Calculated properties

| Compound | Symmetry | Case | Functional | Result |
|---|---|---|---|---|
| Al4PAs3 | R3m | at 6 GPa | GW (G₀W₀@r2SCAN) | computed E_g^dir 2.978 eV |
| Cu2Ba | P6/mmm | - | r²SCAN | electronic DOS in a window of about ±0.2 eV centered on the Fermi energy 0.420 states/eV per atom; mean magnitude of the group velocity on the Fermi surface 5.490 10⁵ m/s; Hill shear modulus 19.85 GPa; Young's modulus (Voigt–Reuss–Hill average) 51.59 GPa; elastic stiffness coefficient c11 72.86 GPa; elastic stiffness coefficient c12 32.82 GPa |